* ScNbB3 (Cmcm): r2SCAN elastic stiffness C44 216 GPa, elastic stiffness C55 236 GPa, elastic stiffness C66 210 GPa
* Sc₂Hf₃Si₄ (P2₁/c): r2SCAN DOS at the Fermi level (SOC included) 0.59 per eV per atom, E_coh with spin-orbit coupling 5.81 eV atom⁻¹
* Fr3CaMn2F9 (P-3m1): HSE06 calculated VBM–CBM gap 5.94 eV
* Hf4InSn (Cmmm): r2SCAN Vzz(In) -14.8 ×10²¹ V/m², In quadrupolar asymmetry parameter ηQ 0.03, size of the In NMR quadrupolar coupling CQ 277 MHz, highest In NQR frequency 46.2 MHz, Vzz(Sn) -11.3 ×10²¹ V/m², Sn quadrupolar asymmetry parameter ηQ 0.02
* Hf₂Zr₂N₃ (C2/m): r2SCAN elastic stiffness C11 352 GPa, elastic stiffness C12 138 GPa, elastic stiffness C13 165 GPa, elastic stiffness C22 388 GPa, elastic stiffness C23 123 GPa, elastic stiffness C33 392 GPa
* ScZn2Al (Ama2): r2SCAN avg. Bader vol. (Sc) 11.5 Å3, avg. Bader vol. (Zn) 18.2 Å3, avg. Bader vol. (Al) 17.6 Å3
* Y₂Zn₆Ge₃ (P6̄2m): r2SCAN volume per atom 17.8 Å³/atom
* AgZn₄Ga (F4̄3m): r2SCAN average Bader charge of Ag -0.15 e, average Bader charge of Zn 0.03 e, average Bader charge of Ga 0.04 e